Calculated properties

According to r²SCAN, orthorhombic Sr2AgO3 in Immm has a bulk modulus B0 of 98 GPa.
According to a search for hops corrected in HSE06 (with a learned potential, which alone relaxed some or all structures), cubic Ba2TbSbO6 in Fm-3m (ion: Cu, by: interstitial, directions: 1) has a lowest barrier to long-range interstitial Cu migration with the HSE06 hybrid functional of 1.285 eV.